formula  functional  remark  result
film of rhombohedral Ga2O3(01-12) on AlPO4(10-10), fit 2  r²SCAN+rVV10  -  work of separation per unit area 1.17 J m⁻²; smallest cross-interface atomic separation 1.77 Å; interface dipole Δ -1.38 eV
film of AgCl(111) on SnSe2(0001)  r²SCAN+rVV10  -  work of separation per unit area 0.501 J m⁻²; smallest cross-interface atomic separation 2.76 Å; interface dipole Δ 0.568 eV
film of Au(111) on K2Te(111)  r²SCAN+rVV10  this method failed a lab check: work of separation  work of separation per unit area 0.582 J m⁻²
film of NaScO2(0001) on MoSe2(0001)  r²SCAN+rVV10  -  work of separation per unit area 0.362 J m⁻²; smallest cross-interface atomic separation 3.10 Å; interface dipole Δ -1.60 eV
film of FeSe2(101) on GaAs(110)  r²SCAN+rVV10  -  work of separation per unit area 0.759 J m⁻²; smallest cross-interface atomic separation 2.40 Å; interface dipole Δ 0.0593 eV
TiC(001)/Re(0001) interface  r²SCAN+rVV10  -  interface separation energy 3.80 J m⁻²; adhesion work (no more than twice the surface energy of the metal) 3.80 J m⁻²; wetting angle θ 79.3 °; equilibrium interfacial distance d0 1.64 Å
I4/mmm In(101) on Fdd2 Y3Ge5(001)  r²SCAN+rVV10  -  work of separation per unit area 1.35 J m⁻²; smallest cross-interface atomic separation 2.73 Å; contact potential difference Φ(In) − Φ(Y3Ge5) -0.485 eV
film of LaCuO2(01-12) on GeSe(100)  r²SCAN+rVV10  -  work of separation per unit area 0.607 J m⁻²; smallest cross-interface atomic separation 2.00 Å; interface dipole Δ -1.00 eV